Q: What does r²SCAN+rVV10 give for the reaction 1/2 Br2(g) → Br(surface) on initially unpassivated rhodium (100) surface with bromine adsorbed to an areal density of 13.9 atoms/nm² (1.15 nm² surface cell) (remark: this method missed its lab check; a rebuilt layer, which a real surface needn't reach; its electronic state is in doubt)?
A: The ΔE_r averaged over coverage from 0 to this value is -1.50 eV and the average ΔE of reaction over the coverage range from 10.5 per nm² to the present coverage is -0.58 eV.

Q: What does r²SCAN+rVV10 give for the reaction HF(g) → F(surface) + 1/2 H2(g) on initially bare ZrN(100), after adsorbing 7.2 F per nm² (0.84 nm² cell) (remark: not checked against measurements)?
A: The ΔE_r averaged over coverage from 0 to this value is -2.18 eV.

Task: estimate the r²SCAN+rVV10 result for the reaction 1/2 H2(g) → H(surface) on initially clean NbN(100) after adsorption of 2.6 H atoms per nm² (0.78 nm² surface cell) (remark: not checked against measurements).
Answer: ΔE_r averaged over coverage from 0 to this value -0.04 eV and average ΔE of reaction over the coverage range from 1.3 per nm² to the present coverage -0.03 eV

Q: What does rev-vdW-DF2//r²SCAN+rVV10 give for the reaction H2S(g) → S(surface) + H2(g) on initially unpassivated aluminum (100) surface with sulfur adsorbed to an areal density of 6.3 atoms/nm² (1.27 nm² surface cell) (remark: r2SCAN+rVV10 missed its lab check; a rebuilt layer, which a real surface needn't reach)?
A: The ΔE_r averaged over coverage from 0 to this value is -1.86 eV.